Computed values

* RbAuO₂ (P2₁/m, monoclinic): SCAN0 theoretical bandgap energy 4.4 eV